Computed values

We ran PBEsol (partly with r²SCAN force constants) + T-matrix and Boltzmann transport on Re incorporated on the C sublattice (Re<sub>C</sub>) in 3C-silicon carbide (q = +1, spin moment 2 μB, Re relaxed off-site, without phonon-carrier scattering) (remark: the same calculation in r2SCAN missed its lab check on dopants that give free carriers; the defect's scattering is probably a little low; leaves out scattering by the defect's spin or reorientation; from a small supercell, whose images affect the defect strongly) and found that its lattice thermal conductivity at 300 K (1e17 defects/cm³) is 476 W/(m K), its lattice thermal conductivity at 300 K (1e18 defects/cm³) is 437 W/(m K), its lattice thermal conductivity at 300 K (1e19 defects/cm³) is 311 W/(m K) and its lattice thermal conductivity at 300 K (1e20 defects/cm³) is 122 W/(m K).